* BaBAsS₄ (No. 62), (101) surface, top layer S, then 2 S, from the bulk band edges: HSE VBM depth below vacuum 6.46 eV